First-principles data

Sr5CdO6 (space group Pmmm), neutral vacant Sr site (site 3 of 3), 24-atom cell by DFT-PBEsol → average nearest-neighbor outward relaxation at the defect site 0.199 Å, largest atomic shift in the host crystal 0.215 Å
matlockite-type BaFCl (space group P4/nmm) by HSE06@PBE → calculated minimum vertical band gap 6.868 eV
BaMn2P2, (101) slab, about 7 Å thick by DFT-PBEsol → magnetic moment per atom 0.85 Bohr magnetons per atom
ordered In0.25Al0.75 (space group Cmmm) by DFT-PBEsol → electronic density of states near the Fermi level (within about 0.4 eV) 0.414 states/eV per atom
Hf2GeSiO8 (space group I-4m2), neutral vacant Hf site (site 1 of 2), 36-atom cell, from the pure elements by MACE-MPA-0+D3(BJ) (machine-learned potential) → defect formation enthalpy ΔH_f 18.11 eV
A15 Mo3Si by DFT-PBE → electronic density of states near the Fermi level (within about 0.4 eV) 0.482 states/eV per atom
6H-ZnS (space group P63mc), (10-10) surface, 7.8 Å film by DFT-PBE → ionisation energy 5.12 eV [measured: ZnS (phase not stated): ionisation energy 7.6 eV]
Hf2CoNi3Si4 (010) (space group Cm), 7.4 Å film by DFT-PBEsol (remark: doubtful: the cells may differ in a second way, such as a distortion that only some of them made, so their differences needn't come from the stated change) → vacuum work function 4.58 eV
Ni3Sn-type ZrNi3, neutral vacant Zr site, 24-atom cell, Ni-rich by DFT-r2SCAN → defect formation enthalpy ΔH_f 3.48 eV
SiO2 (010) (space group Pna21), 10.6 Å film by HSE06@PBE → EA 3.77 eV [measured: SiO2 (amorphous): electron affinity 0.9 eV (300 K, approximate)]
PdTa2S4Te2 (space group Cm) by PBE+D3(BJ) → mean Te–neighbor distance (3 nearest neighbors) 2.842 Å
ZrPtSi2 (100) (space group Pmn21), 6.1 Å film by DFT (LDA) → mean nearest-neighbor separation 2.527 Å, extent of the slab's atomic coordinates along the surface normal 4.306 Å, minimum distance between any two atoms 2.433 Å
Li2Se (space group Immm), neutral F interstitial, under +0.5% of biaxial strain in the (110) plane, 24-atom cell, Li-rich by DFT (LDA) (remark: doubtful: it includes the strain energy of another functional's geometry) → defect formation enthalpy ΔH_f -2.14 eV
Si2CGe (space group P-4m2), As dopant on a Ge site, 1 in 8 by DFT-PBEsol → ΔE_sub 0.07 eV
YNi2P2 (space group I4/mmm) by PET-OMat-S (machine-learned potential) → average volume per atom 14.1 Å³/atom
InPb (space group R-3m), (11-20) surface, 3.5 Å film by RPBE → vacuum work function 3.46 eV
rammelsbergite (NiAs2), Al dopant on a Ni site, 25% Al by DFT-PBEsol → electronic density of states near the Fermi level (within about 0.4 eV) 0.356 states/eV per atom
WMoGe2Si2 (space group C2/m), (110) surface, 12.2 Å film by DFT-PBE → surface energy σ 1.76 J m-2
Ge7Si (space group R3), B substituting for Si, 1 in 4 by DFT-PBEsol → electronic density of states near the Fermi level (within about 0.4 eV) 0.168 states/eV per atom
MgIn2Se4 (space group R-3m), two-dimensional structure, 1 layer by MACE-MPA-0+D3(BJ) (machine-learned potential) → cleaving energy 0.28 J m-2
CdZnSSe (11-20) (space group P3m1), 8.0 Å film by DFT (LDA) (remark: doubtful: it includes the strain energy of another functional's geometry) → surface energy σ 0.43 J m-2
Hf3C2N (space group Immm), (010) surface, 4.6 Å film by AM05 (remark: doubtful: it includes the strain energy of another functional's geometry) → surface energy σ 2.05 J m-2
wurtzite MgO (space group P63mc), (10-10) surface, 8.6 Å film by rigid-ion Morse (force field) → surface energy σ 1.22 J m-2 [measured: MgO (Fm-3m): mean surface energy 1 J/m² (298 K)]
Li3As (110) (space group Fm-3m), 10.8 Å film by vdW-DF → EA 2.80 eV